## ScInN2 in P4/mmm
LAK results
ScN–InN mixing energy (Fm3̄m endmembers as reference): 61.43 meV atom⁻¹

## Sc₃InN₄ in Pm3̄m
GGA-PBEsol results
remark: doubtful: it includes the strain energy of another functional's geometry
ScN–InN mixing energy (Fm3̄m endmembers as reference): 57.44 meV atom⁻¹

## Sc₂InN₃ in Immm
GGA-PBEsol results
ScN–InN mixing energy (Fm3̄m endmembers as reference): 47.72 meV atom⁻¹